Computed values

With PBE0-D3(BJ)//ωB97X-D3(BJ), we obtain for gaseous SF5 (name: sulfur pentafluoride) an IE_ad of 9.74 eV.
Calculations on gaseous ZrCl2Br (name: bromodichlorozirconium) with PBE0-D3(BJ)//ωB97X-D3(BJ) (remark: not checked against measurements) yield an IE_ad of 7.75 eV and an EA (vertical) of 1.21 eV.
With r2SCAN-D4//ωB97X-D3(BJ), we obtain for gaseous IrCl (name: iridium monochloride) (remark: not checked against measurements) an IE_ad of 9.05 eV.
With ωB97M-V//ωB97X-D3(BJ), we obtain for gaseous CHFC (remark: not checked against measurements) an IE_ad of 10.95 eV.
Calculations on gaseous Se(SH) (name: (sulfanyl)selenium) with r2SCAN-D4//ωB97X-D3(BJ) (remark: not checked against measurements; a ground state's spin is unsure) yield an IE_ad of 9.04 eV.
With B2GP-PLYP-D3(BJ)//ωB97X-D3(BJ), we obtain for gaseous NbO2 (name: niobium dioxide) (remark: this method's mean absolute error is over its lab check's limit) an IE_ad of 7.74 eV.
With r2SCAN-D4//ωB97X-D3(BJ), we obtain for gaseous Ni(EtCp) (name: (ethylcyclopentadienyl)nickel) (remark: a ground state's spin is unsure) an IE_ad of 6.33 eV.
With PBE0-D3(BJ)//ωB97X-D3(BJ), we obtain for gaseous IrOCl4 (name: tetrachlorooxoiridium) (remark: not checked against measurements) an AIE (cation rearranges) of 10.16 eV, an EA (vertical) of 4.02 eV, an adiabatic EA of 4.54 eV and a vertical electron detachment energy of the anion of 4.93 eV.
Calculations on gaseous RhBr3 (name: rhodium tribromide) with B2GP-PLYP-D3(BJ)//ωB97X-D3(BJ) (remark: not checked against measurements; a ground state's spin is unsure; the ion may have a lower form) yield an IE_ad of 9.17 eV.
Calculations on gaseous VCl3I (name: trichloroiodovanadium) with r2SCAN-D4//ωB97X-D3(BJ) (remark: not checked against measurements) yield an IE_ad of 8.51 eV and an adiabatic EA of 3.60 eV.
Calculations on gaseous YCl3(C2H4) (name: trichloro(ethylene)yttrium) with B2GP-PLYP-D3(BJ)//ωB97X-D3(BJ) (remark: not checked against measurements; DFT may falsely share the charge between the ion's pieces) yield a first adiabatic ionization energy (cation fragmented but still loosely held together) of 10.07 eV.
With ωB97M-V//ωB97X-D3(BJ), we obtain for gaseous CHF2CF2O (remark: not checked against measurements) an AIE (cation rearranges) of 7.36 eV.
With ωB97M-V//ωB97X-D3(BJ), we obtain for gaseous CH2=CF (name: 1-fluorovinyl radical) an IE_ad of 8.63 eV and an adiabatic EA of 1.58 eV.
Calculations on gaseous CClBr2 (name: dibromochloromethyl radical) with r2SCAN-D4//ωB97X-D3(BJ) yield an IE_ad of 7.87 eV.
With ωB97M-V//ωB97X-D3(BJ), we obtain for gaseous Te(OSiMe3) (name: (trimethylsiloxo)tellurium) (remark: not checked against measurements) an IE_ad of 7.93 eV.
Calculations on gaseous C6F5 (name: pentafluorophenyl radical) with r2SCAN-D4//ωB97X-D3(BJ) (remark: a ground state's spin is unsure) yield an IE_ad of 9.36 eV.
With B2GP-PLYP-D3(BJ)//ωB97X-D3(BJ), we obtain for gaseous VI (name: vanadium monoiodide) (remark: not checked against measurements) an IE_ad of 7.15 eV.
With r2SCAN-D4//ωB97X-D3(BJ), we obtain for gaseous PtF6 (name: platinum hexafluoride) (remark: not checked against measurements) an IE_ad of 12.88 eV, an EA (vertical) of 5.86 eV, an adiabatic EA of 6.11 eV and a vertical electron detachment energy of the anion of 6.21 eV.
With ωB97M-V//ωB97X-D3(BJ), we obtain for gaseous Ni(CO)(py) (name: carbonyl(pyridine)nickel) (remark: not checked against measurements) an IE_ad of 5.80 eV.
With PBE0-D3(BJ)//ωB97X-D3(BJ), we obtain for gaseous Pt(CO)2 (name: dicarbonylplatinum) an IE_ad of 9.01 eV.
With ωB97M-V//ωB97X-D3(BJ), we obtain for gaseous CoOCl (name: chlorooxocobalt) (remark: not checked against measurements; the double hybrid and the other functionals disagree; a ground state's spin is unsure) an IE_ad of 11.15 eV.
Calculations on gaseous CH2FCF2 (name: 1,1,2-trifluoroethyl radical) with B2GP-PLYP-D3(BJ)//ωB97X-D3(BJ) yield an IE_ad of 8.33 eV.
With B2GP-PLYP-D3(BJ)//ωB97X-D3(BJ), we obtain for gaseous BH2(NEtMe) (name: (ethylmethylamino)borane) (remark: not checked against measurements) an IE_ad of 9.01 eV.
With ωB97M-V//ωB97X-D3(BJ), we obtain for gaseous InF2(NHMe2) (name: (dimethylamine)difluoroindium) (remark: not checked against measurements) an IE_ad of 7.22 eV.